DFT results

crystal & space group & case & theory & result \\
\hline
PtSnO₄ & Pnma, orthorhombic & temperature: 300 & DFT-r2SCAN & phonon thermal conductivity along the c axis at 300 K from r2SCAN Boltzmann transport calculations 5.95 W/mK \\
NbBeB & P63/mmc & spin-orbit: if heavy & DFT-r2SCAN & phonon-limited resistivity at 300 K along the most conductive direction (r2SCAN, with any spin-orbit correction) 11.62 uOhm cm; r2SCAN electrical resistivity anisotropy ratio (max/min, including any SOC correction) 1.00; phonon-limited electrical resistivity at 77 K from the Ziman formula 0.79 uOhm cm; r2SCAN phonon-limited temperature coefficient of resistivity α at 300 K with any correction for spin-orbit coupling 0.482 % per K; electron Drude lifetime τ_D at T = 300 K from r2SCAN, with spin–orbit correction if any 49.1 fs; plasma energy ħω_p calculated with r2SCAN, including any SOC shift 2.93 eV \\
SnP₂O₇ & P2₁/c, monoclinic & - & G0W0 with spin-orbit coupling & calculated band gap 7.92 eV \\
BiMgCdAlTe₂ & Imm2, orthorhombic & - & G0W0@r2SCAN, with spin-orbit coupling where it matters, averaged at 300 K, over all directions & avg. m_h* at the G0W0 level 0.52 m_0 \\
V₉CN₈ & P-6m2, hexagonal & - & DFT-r2SCAN & formation energy -1.22 eV atom⁻¹ \\
La₆OsTe₂ & P-62m, hexagonal & - & r2SCAN+rVV10 & largest atomic magnetic moment 0.15 μ_B; volume magnetization μ_0M 0.00 T; unsigned degree of spin polarisation at E_F 17 %; energetic preference for ferromagnetism over the lowest-lying alternative ordering 11 meV per magnetic atom \\
ScSnS₃ & R-3, rhombohedral & - & r2SCAN+rVV10 & volume per atom 24.4 Å3/atom \\
CuScTiBSe₂ & P3m1, trigonal & - & DFT-r2SCAN & incompressibility 102 GPa \\
HgCdZn & Fmmm, orthorhombic & - & r2SCAN+rVV10 & unscreened plasma frequency along a 7.58 eV; ω_p,b 8.46 eV; c-axis plasma frequency 6.90 eV; ħω_p (largest principal component) 8.46 eV \\
Ga2SnS3 & P3m1 & - & an independent-particle absorption spectrum (r2SCAN+rVV10, shifted to HSE06's gap) & calculated absorption onset relative to the band gap 0.76 eV; Δn(589 nm) 0.164; real part of the complex refractive index at 589 nm 2.79 \\
Sc₃S₄ & C2/m, monoclinic & - & DFT-r2SCAN & intermediate principal plasma energy normalized to the largest 0.76; flat-surface absorptance averaged over the solar spectrum 74 %; plasmonic quality factor −ε_1/ε_2 at 1064 nm 0.00; optical reflectance for 1064 nm light 34 %; reflectance difference between polarizations at 1064 nm 16 points \\
MgAlCH & R-3m & - & DFT-HSE06 & magnetic moment 0.00 Bohr magnetons per atom \\
LiTiAu₆ & Fm-3m, cubic & - & DFT-r2SCAN & calculated density 15.13 g/cm^3; crystal binding energy relative to isolated atoms 3.61 eV atom⁻¹; density of states at the Fermi energy 0.682 per eV per atom \\
RbRuOF5 & P1 & - & optB86b-vdW & magnetic moment 0.00 Bohr magnetons per atom \\
Y₃Zr₉Pt₉Au₃Sb₁₄As₂ & R3, rhombohedral & - & r2SCAN with independent particles and HSE06's gap, at long wavelengths & zero-frequency birefringence at the independent-particle level 0.023; index of refraction n(λ → ∞) at the independent-particle level 4.88 \\
TiSi2-type TiGe₂ & - & - & DFT-r2SCAN & incompressibility 122 GPa \\